Simulation summary

At the HSE06 on r2SCAN geometries level, an H atom (of a hydroxyl; nearest O at 0.983 and 1.99 Å; its O has Zn at 1.99 Å (which has 4 O), In at 2.30 Å (6 O), In at 2.46 Å (6 O)) at interstitial H (charge +1; as a hydroxyl; nearest metals Zn at 2.4 Å, Zn at 2.6 Å, In at 2.7 Å, In at 2.9 Å and In at 2.9 Å) in amorphous In-Zn mixed oxide with a molar In-to-Zn ratio of 2:1 (remark: such values missed their lab check, which had only other elements; a learned potential made the glass) shows a nuclear quadrupole coupling constant C_Q of ²H of 0.243 MHz and an EFG asymmetry parameter η of 0.04.
According to HSE06 on r2SCAN geometries, an H atom (neighbours In at 1.77 Å (which has 4 O), Zn at 1.97 Å (4 O), In at 2.36 Å (4 O); nearest O at 2.45 and 2.62 Å) at an O vacancy with one H 2.2 Å away (charge -1; as H on metal; the missing O was bonded to 3 In and 1 Ga; the metals nearest to the vacant site are Ga at 1.6 Å, In at 2.2 Å, In at 2.5 Å, In at 2.5 Å and Ga at 3.4 Å) in amorphous In-Ga-Zn oxide (In:Ga:Zn = 2:1:2) (remark: such values missed their lab check, which had only other elements; a learned potential made the glass; it may ionize in a larger cell; metals trap two of the electrons, and in HSE06 such forms are almost never as stable as charge +1) has a nuclear quadrupole coupling constant C_Q of ²H of 0.053 MHz and an EFG asymmetry parameter η of 0.41.
According to HSE06 on r2SCAN geometries, an H atom (of a hydroxyl; nearest O at 0.964 and 2.78 Å; its O has Zn at 2.04 Å (which has 4 O), Zn at 2.16 Å (6 O), Zn at 2.19 Å (4 O)) at interstitial H (charge -1; as a hydroxyl; nearest metals Zn at 2.5 Å, Zn at 2.7 Å, Zn at 2.8 Å, Zn at 2.8 Å and Ga at 3.0 Å) in amorphous phase of In-Ga-Zn-O with 1:1:4 cation stoichiometry (remark: such values missed their lab check, which had only other elements; a learned potential made the glass; metals trap two of the electrons, and in HSE06 such forms are almost never as stable as charge +1) has a nuclear quadrupole coupling constant C_Q of ²H of 0.314 MHz and an EFG asymmetry parameter η of 0.03.
At the LAK on r2SCAN geometries level, an H atom (neighbours Zn at 1.67 Å (which has 3 O), In at 1.93 Å (5 O); nearest O at 2.71 and 2.79 Å) at an O vacancy holding two H (charge 0; as two H on metals; the missing O was bonded to 3 In; nearest metals In at 1.9 Å, In at 2.3 Å, In at 2.4 Å, Zn at 3.2 Å and Zn at 3.3 Å) in amorphous In-Zn mixed oxide with a molar In-to-Zn ratio of 1:1 (remark: such values missed their lab check, which had only other elements; a learned potential made the glass; includes a lasting rearrangement of the glass) shows a nuclear quadrupole coupling constant C_Q of ²H of 0.065 MHz and an EFG asymmetry parameter η of 0.29.
At the HSE06 on r2SCAN geometries level, an H atom (neighbours In at 1.69 Å (which has 3 O); nearest O at 2.50 and 2.67 Å) at an O vacancy with one H 2.7 Å away (charge -1; as H on metal; the missing O was bonded to 2 In and 1 Zn; the metals nearest to the vacant site are Zn at 1.7 Å, In at 1.7 Å, In at 2.3 Å, Zn at 3.2 Å and In at 3.3 Å) in low-density a-InGaZnO4 model with ρ = 5.53 g·cm⁻³ (remark: such values missed their lab check, which had only other elements; a learned potential made the glass; metals trap two of the electrons, and in HSE06 such forms are almost never as stable as charge +1) shows a nuclear quadrupole coupling constant C_Q of ²H of 0.069 MHz and an EFG asymmetry parameter η of 0.04.
At the r2SCAN level, an H atom (neighbours Ga at 1.54 Å (which has 3 O); nearest O at 2.57 and 2.80 Å) at an O vacancy holding one H (charge +1; as H on metal; the missing O was bonded to 1 In and 2 Ga; nearest metals Ga at 1.7 Å, In at 2.7 Å, Ga at 2.9 Å, Ga at 3.0 Å and Zn at 3.1 Å) in amorphous phase of In-Ga-Zn-O with 1:2:1 cation stoichiometry (remark: such values missed their lab check, which had only other elements; a learned potential made the glass) shows a nuclear quadrupole coupling constant C_Q of ²H of 0.083 MHz and an EFG asymmetry parameter η of 0.03.
At the LAK on r2SCAN geometries level, an H atom (neighbours Ga at 1.58 Å (which has 3 O), Zn at 1.85 Å (4 O); nearest O at 2.45 and 2.61 Å) at interstitial H (charge -1; as H on metal; nearest metals Ga at 1.6 Å, Zn at 1.9 Å, Ga at 3.0 Å, Ga at 3.2 Å and Ga at 3.2 Å) in amorphous Ga-Zn oxide (Ga:Zn = 5:1) (remark: such values missed their lab check, which had only other elements; a learned potential made the glass; usually not the lowest form at this charge) shows a nuclear quadrupole coupling constant C_Q of ²H of 0.086 MHz and an EFG asymmetry parameter η of 0.15.
According to r2SCAN, an H atom (of a hydroxyl; nearest O at 0.999 and 1.60 Å; its O has Zn at 1.91 Å (which has 5 O), In at 2.15 Å (6 O), In at 2.59 Å (6 O)) at interstitial H (charge -1; as a hydroxyl; nearest metals Zn at 2.3 Å, In at 2.4 Å, In at 2.5 Å, In at 3.0 Å and In at 3.2 Å) in amorphous In-Ga-Zn oxide (In:Ga:Zn = 3:1:1) (remark: such values missed their lab check, which had only other elements; a learned potential made the glass; it may ionize in a larger cell; metals trap two of the electrons, and in HSE06 such forms are almost never as stable as charge +1) has a nuclear quadrupole coupling constant C_Q of ²H of 0.189 MHz and an EFG asymmetry parameter η of 0.08.
According to r2SCAN, an H atom (of a hydroxyl; nearest O at 1.043 and 1.42 Å; its O has In at 2.01 Å (which has 5 O), In at 2.16 Å (6 O), In at 2.49 Å (5 O)) at interstitial H (charge +1; as a hydroxyl; nearest metals In at 2.5 Å, In at 2.6 Å, In at 2.6 Å, In at 2.7 Å and In at 3.2 Å) in amorphous phase of In-Ga-Zn-O with 10:1:1 cation stoichiometry (remark: such values missed their lab check, which had only other elements; a learned potential made the glass) has a nuclear quadrupole coupling constant C_Q of ²H of 0.113 MHz and an EFG asymmetry parameter η of 0.09.
According to LAK on r2SCAN geometries, an H atom (of a hydroxyl; nearest O at 0.970 and 2.24 Å; its O has Zn at 2.00 Å (which has 4 O), Ga at 2.14 Å (5 O), In at 2.46 Å (6 O)) at interstitial H (charge -1; as a hydroxyl; nearest metals Zn at 2.7 Å, Ga at 2.7 Å, Ga at 2.9 Å, In at 2.9 Å and Ga at 3.2 Å) in amorphous phase of In-Ga-Zn-O with 1:3:2 cation stoichiometry (remark: such values missed their lab check, which had only other elements; a learned potential made the glass; metals trap two of the electrons, and in HSE06 such forms are almost never as stable as charge +1) has a nuclear quadrupole coupling constant C_Q of ²H of 0.286 MHz and an EFG asymmetry parameter η of 0.01.
At the r2SCAN level, an H atom (neighbours In at 1.82 Å (which has 4 O), In at 1.82 Å (2 O); nearest O at 2.45 and 2.66 Å) at an O vacancy holding one H (charge -1; as H on metal; the missing O was bonded to 3 In; nearest metals In at 1.4 Å, In at 2.2 Å, In at 2.6 Å, In at 3.6 Å and Ga at 3.8 Å) in amorphous phase of In-Ga-Zn-O with 4:1:1 cation stoichiometry (remark: such values missed their lab check, which had only other elements; a learned potential made the glass; metals trap two of the electrons, and in HSE06 such forms are almost never as stable as charge +1; includes a lasting rearrangement of the glass) shows a nuclear quadrupole coupling constant C_Q of ²H of 0.081 MHz and an EFG asymmetry parameter η of 0.17.
At the HSE06 on r2SCAN geometries level, an H atom (of a hydroxyl; nearest O at 0.983 and 1.82 Å; its O has Ga at 1.93 Å (which has 5 O), In at 2.21 Å (6 O), Ga at 2.34 Å (5 O)) at interstitial H (charge +1; as a hydroxyl; nearest metals Ga at 2.4 Å, In at 2.6 Å, Ga at 2.8 Å, Ga at 2.9 Å and In at 3.0 Å) in amorphous In-Ga mixed oxide with a molar In-to-Ga ratio of 2:1 (remark: such values missed their lab check, which had only other elements; a learned potential made the glass) shows a nuclear quadrupole coupling constant C_Q of ²H of 0.238 MHz and an EFG asymmetry parameter η of 0.09.
At the HSE06 on r2SCAN geometries level, an H atom (neighbours Ga at 1.71 Å (which has 4 O), Ga at 2.00 Å (4 O); nearest O at 2.36 and 2.58 Å) at interstitial H (charge -1; as H on metal; nearest metals Ga at 1.7 Å, Ga at 2.0 Å, In at 3.1 Å, In at 3.1 Å and In at 3.3 Å) in amorphous In-Ga mixed oxide with a molar In-to-Ga ratio of 1:1 (remark: such values missed their lab check, which had only other elements; a learned potential made the glass; usually not the lowest form at this charge) shows a nuclear quadrupole coupling constant C_Q of ²H of 0.040 MHz and an EFG asymmetry parameter η of 0.59.
According to r2SCAN, an H atom (of a hydroxyl; nearest O at 0.981 and 1.86 Å; its O has Ga at 1.81 Å (which has 4 O), Ga at 2.06 Å (4 O)) at interstitial H (charge -1; as a hydroxyl; nearest metals Ga at 2.4 Å, Ga at 2.5 Å, Ga at 2.7 Å, Ga at 2.8 Å and In at 3.2 Å) in amorphous In-Ga mixed oxide with a molar In-to-Ga ratio of 1:2 (remark: such values missed their lab check, which had only other elements; a learned potential made the glass; it may ionize in a larger cell; metals trap two of the electrons, and in HSE06 such forms are almost never as stable as charge +1) has a nuclear quadrupole coupling constant C_Q of ²H of 0.241 MHz and an EFG asymmetry parameter η of 0.09.
At the HSE06 on r2SCAN geometries level, an H atom (of a hydroxyl; nearest O at 0.982 and 1.95 Å; its O has In at 2.11 Å (which has 5 O), Ga at 2.15 Å (5 O), In at 2.33 Å (6 O)) at interstitial H (charge -1; as a hydroxyl; nearest metals Ga at 2.4 Å, Ga at 2.5 Å, In at 2.6 Å, In at 2.9 Å and Ga at 3.3 Å) in amorphous phase of In-Ga-Zn-O with 3:2:1 cation stoichiometry (remark: such values missed their lab check, which had only other elements; a learned potential made the glass; metals trap two of the electrons, and in HSE06 such forms are almost never as stable as charge +1) shows a nuclear quadrupole coupling constant C_Q of ²H of 0.243 MHz and an EFG asymmetry parameter η of 0.03.
At the HSE06 on r2SCAN geometries level, an H atom (neighbours Zn at 1.58 Å (which has 3 O), In at 2.23 Å (5 O); nearest O at 2.47 and 2.54 Å) at interstitial H (charge -1; as H on metal; nearest metals Zn at 1.6 Å, In at 2.2 Å, Zn at 2.6 Å, Ga at 2.7 Å and Ga at 3.1 Å) in amorphous In-Ga-Zn oxide (In:Ga:Zn = 1:3:6) (remark: such values missed their lab check, which had only other elements; a learned potential made the glass; usually not the lowest form at this charge; includes a lasting rearrangement of the glass) shows a nuclear quadrupole coupling constant C_Q of ²H of 0.078 MHz and an EFG asymmetry parameter η of 0.09.
According to HSE06 on r2SCAN geometries, an H atom (neighbours Ga at 1.64 Å (which has 3 O), Zn at 1.73 Å (3 O); nearest O at 2.53 and 2.78 Å) at an O vacancy holding two H (charge +2; as one H on metal and a hydroxyl; the missing O was bonded to 1 Ga and 3 Zn; nearest metals Ga at 1.7 Å, Zn at 2.1 Å, Zn at 2.1 Å, Zn at 2.3 Å and Zn at 3.4 Å) in amorphous Ga-Zn mixed oxide with a molar Ga-to-Zn ratio of 1:5 (remark: such values missed their lab check, which had only other elements; a learned potential made the glass) has a nuclear quadrupole coupling constant C_Q of ²H of 0.066 MHz and an EFG asymmetry parameter η of 0.46.
At the HSE06 on r2SCAN geometries level, an H atom (of a hydroxyl; nearest O at 0.989 and 1.72 Å; its O has Ga at 1.91 Å (which has 4 O), Zn at 2.19 Å (4 O), In at 2.37 Å (6 O)) at interstitial H (charge +1; as a hydroxyl; nearest metals Ga at 2.3 Å, Zn at 2.3 Å, Ga at 2.4 Å, Ga at 2.5 Å and In at 2.8 Å) in amorphous phase of In-Ga-Zn-O with 1:4:1 cation stoichiometry (remark: such values missed their lab check, which had only other elements; a learned potential made the glass) shows a nuclear quadrupole coupling constant C_Q of ²H of 0.216 MHz and an EFG asymmetry parameter η of 0.04.
According to HSE06 on r2SCAN geometries, an H atom (of a hydroxyl; nearest O at 0.966 and 2.51 Å; its O has Ga at 1.93 Å (which has 4 O), Ga at 2.15 Å (6 O)) at interstitial H (charge -1; as a hydroxyl; nearest metals Ga at 2.5 Å, Ga at 2.7 Å, Ga at 3.1 Å, Ga at 3.3 Å and Ga at 3.3 Å) in amorphous Ga-Zn mixed oxide with a molar Ga-to-Zn ratio of 2:1 (remark: such values missed their lab check, which had only other elements; a learned potential made the glass; metals trap two of the electrons; includes a lasting rearrangement of the glass) has a nuclear quadrupole coupling constant C_Q of ²H of 0.304 MHz and an EFG asymmetry parameter η of 0.05.
According to LAK on r2SCAN geometries, an H atom (neighbours Ga at 1.57 Å (which has 3 O), Zn at 1.99 Å (4 O); nearest O at 2.41 and 2.82 Å) at an O vacancy holding one H (charge +1; as H on metal; the missing O was bonded to 1 Ga and 2 Zn; nearest metals Ga at 1.8 Å, Zn at 1.9 Å, Zn at 2.1 Å, Zn at 2.9 Å and Ga at 3.3 Å) in amorphous In-Ga-Zn oxide (In:Ga:Zn = 2:1:3) (remark: such values missed their lab check, which had only other elements; a learned potential made the glass) has a nuclear quadrupole coupling constant C_Q of ²H of 0.090 MHz and an EFG asymmetry parameter η of 0.09.
At the LAK on r2SCAN geometries level, an H atom (neighbours Ga at 1.60 Å (which has 4 O), In at 2.31 Å (5 O); nearest O at 2.58 and 2.63 Å) at an O vacancy holding one H (charge +1; as H on metal; the missing O was bonded to 2 In and 2 Ga; nearest metals Ga at 1.9 Å, Ga at 2.4 Å, In at 2.4 Å, In at 2.8 Å and In at 3.4 Å) in amorphous In-Ga-Zn oxide (In:Ga:Zn = 2:3:1) (remark: such values missed their lab check, which had only other elements; a learned potential made the glass) shows a nuclear quadrupole coupling constant C_Q of ²H of 0.069 MHz and an EFG asymmetry parameter η of 0.14.
At the r2SCAN level, an H atom (neighbours In at 1.84 Å (which has 4 O), In at 1.93 Å (5 O); nearest O at 2.56 and 2.65 Å; H at 2.06 Å) at an O vacancy holding two H (charge 0; as two H on metals; the missing O was bonded to 4 In; nearest metals In at 2.2 Å, In at 2.2 Å, In at 2.2 Å, In at 2.4 Å and In at 3.7 Å) in amorphous In-Ga oxide (In:Ga = 3:1) (remark: such values missed their lab check, which had only other elements; a learned potential made the glass) shows a nuclear quadrupole coupling constant C_Q of ²H of 0.066 MHz and an EFG asymmetry parameter η of 0.14.
At the LAK on r2SCAN geometries level, an H atom (neighbours Ga at 1.80 Å (which has 4 O), Ga at 1.81 Å (4 O); nearest O at 2.51 and 2.54 Å; H at 2.26 Å) at an O vacancy holding two H (charge +2; as one H on metal and a hydroxyl; the missing O was bonded to 1 In and 2 Ga; nearest metals Ga at 1.8 Å, Ga at 1.9 Å, In at 2.3 Å, Ga at 3.1 Å and Ga at 3.3 Å) in amorphous In-Ga mixed oxide with a molar In-to-Ga ratio of 1:5 (remark: such values missed their lab check, which had only other elements; a learned potential made the glass) shows a nuclear quadrupole coupling constant C_Q of ²H of 0.065 MHz and an EFG asymmetry parameter η of 0.06.
At the HSE06 on r2SCAN geometries level, an H atom (neighbours Ga at 1.78 Å (which has 4 O), Ga at 1.78 Å (4 O); nearest O at 2.57 and 2.58 Å) at an O vacancy holding one H (charge +1; as H on metal; the missing O was bonded to 3 Ga; nearest metals Ga at 1.8 Å, Ga at 2.2 Å, Ga at 2.3 Å, Ga at 3.1 Å and Ga at 3.6 Å) in amorphous Ga2O3 (remark: such values missed their lab check, which had only other elements; a learned potential made the glass) shows a nuclear quadrupole coupling constant C_Q of ²H of 0.068 MHz and an EFG asymmetry parameter η of 0.18.